We ran r2SCAN on AcPdSi [I41md] and found that its theoretical density is 8.32 g/cm^3, its energy above the convex hull of competing phases is -34 meV per atom, its cohesive energy is 5.03 eV atom⁻¹ and its density of states at the Fermi level is 0.57 per eV per atom.
We ran r2SCAN on ErIr4B4 [P42/nmc] and found that its theoretical density is 15.26 g/cm^3, its energy above the convex hull of competing phases is 56 meV per atom and its density of states at the Fermi level is 0.37 per eV per atom.
When Mo4ReP5 [No. 38] is calculated with r2SCAN, the theoretical density is 8.40 g/cm^3, the energy above the convex hull of competing phases is 36 meV per atom, the cohesive energy is 5.29 eV atom⁻¹ and the density of states at the Fermi level is 0.32 per eV per atom.
When TiSe3 [P21/m] is calculated with r²SCAN+rVV10, the theoretical density is 5.42 g/cm^3, the energy above the convex hull of competing phases is 13 meV per atom and the cohesive energy is 4.21 eV atom⁻¹.
When KAcRh4As4 [No. 65] is calculated with r²SCAN+rVV10, the theoretical density is 8.07 g/cm^3, the energy above the convex hull of competing phases is 52 meV per atom, the cohesive energy is 4.84 eV atom⁻¹ and the density of states at the Fermi level is 0.57 per eV per atom.
We ran r2SCAN on CaLaNi4 [No. 216] and found that its theoretical density is 7.34 g/cm^3, its energy above the convex hull of competing phases is 4 meV per atom, its cohesive energy is 4.31 eV atom⁻¹ and its density of states at the Fermi level is 0.95 per eV per atom.
We ran r²SCAN+rVV10 on AcPd2Pb [No. 51] and found that its theoretical density is 11.18 g/cm^3, its energy above the convex hull of competing phases is -59 meV per atom, its cohesive energy is 4.72 eV atom⁻¹ and its density of states at the Fermi level is 0.40 per eV per atom.
In the lab, GaTeCl (phase not stated) shows a density of 4.17 g/cm³. We ran r²SCAN+rVV10 on GaTeCl [No. 156] and found that its theoretical density is 4.21 g/cm^3, its energy above the convex hull of competing phases is 32 meV per atom and its cohesive energy is 3.13 eV atom⁻¹.